Crystal, Case, Functional, Remark, Result
bare Ru(0001), "(1,3-cyclohexadiene)(p-cymene)ruthenium adsorbed on a full inhibitor layer of acetic acid (bound by AcOH → C2H3O2* + ½ H2; 7.6 per nm²), less one molecule per cell,, 1.57 nm² cell", r²SCAN+rVV10, -, shortest distance from the molecule's H to an inhibitor's H 2.31 Å; height of the precursor's Ru above the undisturbed layer's top heavy atom 4.9 Å; net Bader charge of the adsorbed molecule 0.01 e
a-HfO₂ (6.7 OH/nm²), "(cyclopentadienyl)tris(dimethylamido)hafnium adsorbed on a full inhibitor layer of hexanethiol (bound by HexSH + OH* → C6H13S* + H2O; 4.2 per nm²), less one molecule per cell,, 1.19 nm² cell", r²SCAN+rVV10, one patch of a glass that a learned potential made; the reference layer relaxed to a lower form, shortest distance from the molecule's H to an inhibitor's H 2.13 Å; height of the precursor's Hf above the undisturbed layer's top heavy atom 1.2 Å; net Bader charge of the adsorbed molecule 0.01 e
clean (100)-oriented TiN surface, "tricarbonyl(trimethylenemethane)ruthenium adsorbed on a full inhibitor layer of 1-hexyne (bound by BuCCH → C6H9* + ½ H2; 5.6 per nm²), less one molecule per cell,, 1.78 nm² cell", r²SCAN+rVV10, -, shortest distance from the molecule's H to an inhibitor's H 2.30 Å; height of the precursor's Ru above the undisturbed layer's top heavy atom 1.8 Å; net Bader charge of the adsorbed molecule -0.02 e
clean tungsten (110) surface, "tetrakis(dimethylamido)hafnium adsorbed on a full inhibitor layer of p-toluidine (bound by toluidine → C7H8N* + ½ H2; 2.0 per nm²), 1.48 nm² cell", r²SCAN+rVV10, -, shortest distance from the molecule's H to an inhibitor's H 2.10 Å; height of the precursor's Hf above the undisturbed layer's top heavy atom 3.7 Å; net Bader charge of the adsorbed molecule 0.00 e